Calculated properties

At the HSE level, Au1 Cs1 S2 (space group P4/mbm, #127) shows a ΔE<sub>f</sub> of -0.6 eV/atom.
According to r²SCAN+rVV10, Rb1 Se2 Tl1 (space group R-3m, #166) has a ΔE<sub>f</sub> of -0.7 eV/atom.
At the r²SCAN+rVV10 level, CsK2H3 (space group Immm) shows a ΔE<sub>f</sub> of -0.3 eV/atom.
According to r²SCAN, Li3Rh2H9 (space group P-3m1) has a ΔE<sub>f</sub> of -0.4 eV/atom.
According to r²SCAN+rVV10, CuNbS3 (space group Pnma) has a ΔE<sub>f</sub> of -0.9 eV/atom.
According to r²SCAN+rVV10, Tb3TiBi5 (space group Imm2) has a ΔE<sub>f</sub> of -0.6 eV/atom.
At the r²SCAN level, B5 P1 Ru4 (space group P-6m2, #187) shows a ΔE<sub>f</sub> of -0.3 eV/atom.
At the r²SCAN level, Ba4 Fe3 Hf1 O12 (space group R3m, #160) shows a ΔE<sub>f</sub> of -2.6 eV/atom.
At the r²SCAN+U level, ZnFe3O2(PO4)2 (space group P21/c) shows a ΔE<sub>f</sub> of -2.1 eV/atom.
At the r²SCAN level, Mn3 Se4 (space group I-42m, #121) shows a ΔE<sub>f</sub> of -0.7 eV/atom.
At the r²SCAN+rVV10 level, Br1 Hg5 O3 (space group P-1, #2) shows a ΔE<sub>f</sub> of -0.4 eV/atom.
At the r²SCAN level, Mo1 O6 Sr3 (space group P-31c, #163) shows a ΔE<sub>f</sub> of -2.8 eV/atom.
At the GGA-PBE level, Ba1 Cs2 Sn4 (space group P2<sub>1</sub>/m, #11) shows a ΔE<sub>f</sub> of -0.4 eV/atom.
According to r²SCAN, Ir2MnGe (space group Fm-3m) has a ΔE<sub>f</sub> of -0.3 eV/atom.
According to GGA-PBE, PbI2 (space group P21/c) has a ΔE<sub>f</sub> of -0.6 eV/atom. In the lab, PbI2 (hexagonal, P-3m1) shows a formation enthalpy of -175.3 kJ/mol (298 K).
At the r²SCAN+rVV10 level, Ba1 Mn1 O2 (space group Cmcm, #63) shows a ΔE<sub>f</sub> of -2.4 eV/atom.
According to r²SCAN, Ce3NpO8 (space group R-3m) has a ΔE<sub>f</sub> of -3.7 eV/atom.
According to r²SCAN, MnRh3N (space group Pm-3m) has a ΔE<sub>f</sub> of -0.1 eV/atom.
At the r²SCAN level, Ag2 Ca3 Si4 (space group Pbam, #55) shows a ΔE<sub>f</sub> of -0.5 eV/atom.
At the r²SCAN level, As1 Au7 Ba1 (space group Pmmn, #59) shows a ΔE<sub>f</sub> of -0.3 eV/atom.
At the r²SCAN+rVV10 level, Cl2 Pt4 Se3 (space group P-3m1, #164) shows a ΔE<sub>f</sub> of -0.4 eV/atom.
According to r²SCAN+rVV10, Bi1 Li5 S4 (space group P2/c, #13) has a ΔE<sub>f</sub> of -1.2 eV/atom.
According to GGA-PBE, beta-NaFeO<sub>2</sub> has a ΔE<sub>f</sub> of -1.5 eV/atom. Experiment gives it a formation enthalpy of -698.3 kJ/mol (orthorhombic, 298 K).
According to r²SCAN, CaCu5-type SrPt<sub>5</sub> has a ΔE<sub>f</sub> of -0.6 eV/atom.
At the r²SCAN+rVV10 level, NiS (space group Fm-3m) shows a ΔE<sub>f</sub> of -0.5 eV/atom. When NiS (millerite, R3m) is measured, the formation enthalpy is -82 kJ/mol (298.15 K).
According to r²SCAN, Be1 F6 K1 Mn1 (space group C2/c, #15) has a ΔE<sub>f</sub> of -3.1 eV/atom.
According to r²SCAN, Ge4 La1 Rh6 (space group P-6m2, #187) has a ΔE<sub>f</sub> of -0.8 eV/atom.
At the r²SCAN+D4 level, As1 H3 (space group P2<sub>1</sub>3, #198) shows a ΔE<sub>f</sub> of 0.1 eV/atom.
At the r²SCAN level, Ba1 Ni2 Si2 (space group Cmcm, #63) shows a ΔE<sub>f</sub> of -0.6 eV/atom.
At the GGA-PBE level, O5 V2 (space group I4<sub>1</sub>, #80) shows a ΔE<sub>f</sub> of -2.3 eV/atom. Experiment gives O5 V2 (Pmmn) a formation enthalpy of -373 kcal/mol (298 K).
At the r²SCAN+rVV10 level, As1 Cd3 I3 (space group Cm, #8) shows a ΔE<sub>f</sub> of -0.5 eV/atom.
At the r²SCAN level, Ca1 H6 Pt1 (space group F-43m, #216) shows a ΔE<sub>f</sub> of -0.5 eV/atom.